DFT results

gaseous Zr(NMe2)(OH), name: (dimethylamido)(hydroxo)zirconium by ωB97M-V//ωB97X-D3(BJ) -> weight of Zr-centered 5s orbitals in the relaxed anion's excess-electron orbital 65 %, weight of Zr-centered 4d orbitals in the relaxed anion's excess-electron orbital 22 %, fraction of the excess-electron orbital not spanned by the occupied free-atom shells at the anion equilibrium geometry 11 %, √⟨r²⟩ of the excess-electron orbital at the anion's equilibrium structure 2.8 Å
gaseous ZrCl2, name: zirconium dichloride by ωB97M-V//ωB97X-D3(BJ) -> weight of Zr-centered 5s orbitals in the relaxed anion's excess-electron orbital 64 %, weight of Zr-centered 4d orbitals in the relaxed anion's excess-electron orbital 34 %, √⟨r²⟩ of the excess-electron orbital at the anion's equilibrium structure 2.2 Å